Q: What does HSE06 on r2SCAN+rVV10 geometries give for monoclinic (P21/c) ZrO2 with Lu on 6.25% of the cation sites and compensating vacancies on 1.56% of the O sites (clamped to the polar phase's (001) plane at +2% biaxial strain, in its own lowest orientation, one quasi-random Zr30Lu2O63 cell) (remark: not checked against measurements)?
A: The highest filled level relative to the polar Pca21 film's (aligned at the anions) is 0.07 eV and the lowest empty level relative to the polar Pca21 film's (aligned at the anions) is 0.23 eV.

Task: estimate the HSE06 on r2SCAN+rVV10 geometries result for ZrO2:Zn (3.12 cat%) in the monoclinic P21/c phase with compensating V_O on 1.56% of sites (clamped to the polar phase's (001) plane at 0% biaxial strain, in its own lowest orientation, one quasi-random Zr31ZnO63 cell) (remark: not checked against measurements).
Answer: highest filled level relative to the polar Pca21 film's (aligned at the anions) -0.14 eV and lowest empty level relative to the polar Pca21 film's (aligned at the anions) 0.12 eV

Q: What does HSE06 on r2SCAN+rVV10 geometries give for monoclinic (P21/c) ZrO2 (clamped to the polar phase's (101) plane at +2% biaxial strain, in its own lowest orientation) (remark: not checked against measurements)?
A: The highest filled level relative to the polar Pca21 film's (aligned at the anions) is -0.21 eV and the lowest empty level relative to the polar Pca21 film's (aligned at the anions) is -0.07 eV.

Task: estimate the HSE06 on r2SCAN+rVV10 geometries result for tetragonal (P42/nmc) Hf0.5Zr0.5O2 with Lu on 6.25% of the cation sites and compensating vacancies on 1.56% of the O sites (clamped to the polar phase's (001) plane at -2% biaxial strain, in its own lowest orientation, one quasi-random Hf15Zr15Lu2O63 cell) (remark: not checked against measurements).
Answer: highest filled level relative to the polar Pca21 film's (aligned at the anions) -0.02 eV and lowest empty level relative to the polar Pca21 film's (aligned at the anions) 0.73 eV

Task: estimate the HSE06 on r2SCAN+rVV10 geometries result for polar orthorhombic (Pca21) HfO2 with Y on 6.25% of the cation sites and Ta on 6.25% of the cation sites (clamped to the polar phase's (001) plane at 0% biaxial strain, in its own lowest orientation, one quasi-random Hf28Y2Ta2O64 cell) (remark: not checked against measurements).
Answer: highest filled level relative to the polar Pca21 film's (aligned at the anions) 0.00 eV and lowest empty level relative to the polar Pca21 film's (aligned at the anions) 0.00 eV

Q: What does HSE06 on r2SCAN+rVV10 geometries give for polar orthorhombic (Pca21) Hf0.5Zr0.5O2 (clamped to the polar phase's (011) plane at -2% biaxial strain, in its own lowest orientation, one quasi-random Hf16Zr16O64 cell) (remark: not checked against measurements)?
A: The highest filled level relative to the polar Pca21 film's (aligned at the anions) is 0.00 eV and the lowest empty level relative to the polar Pca21 film's (aligned at the anions) is 0.00 eV.

Task: estimate the HSE06 on r2SCAN+rVV10 geometries result for monoclinic (P21/c) HfO2 with Sn on 6.25% of the cation sites (clamped to the polar phase's (111) plane at +2% biaxial strain, in its own lowest orientation, one quasi-random Hf30Sn2O64 cell) (remark: not checked against measurements).
Answer: highest filled level relative to the polar Pca21 film's (aligned at the anions) -0.13 eV and lowest empty level relative to the polar Pca21 film's (aligned at the anions) -0.09 eV

Task: estimate the HSE06 on r2SCAN+rVV10 geometries result for the antipolar Pbca phase of Hf0.5Zr0.5O2 with Ba substituted on 3.12% of the cation sites and 1.56% of the O sites vacant for charge compensation (clamped to the polar phase's (001) plane at 0% biaxial strain, in its own lowest orientation, one quasi-random Zr16Hf15BaO63 cell) (remark: not checked against measurements).
Answer: highest filled level relative to the polar Pca21 film's (aligned at the anions) -0.08 eV and lowest empty level relative to the polar Pca21 film's (aligned at the anions) 0.04 eV

Q: What does HSE06 on r2SCAN+rVV10 geometries give for ZrO2 with the monoclinic P21/c structure and 6.25% cationic substitution by Sn (clamped to the polar phase's (001) plane at -2% biaxial strain, in its own lowest orientation, one quasi-random Zr30Sn2O64 cell) (remark: not checked against measurements)?
A: The highest filled level relative to the polar Pca21 film's (aligned at the anions) is -0.11 eV and the lowest empty level relative to the polar Pca21 film's (aligned at the anions) is -0.29 eV.